## Zr2TiSnO8 in P2
r2SCAN results
formation energy: -3.12 eV/atom

## rhombohedral barium holmium oxide (Ba₃Ho₄O₉) in R32
r2SCAN results
formation energy: -3.51 eV/atom

## elemental silicon
HSE06 results
formation energy: 0.00 eV/atom

## orthorhombic niobium cobalt arsenide (NbCoAs) in Pnma
r2SCAN results
formation energy: -0.50 eV/atom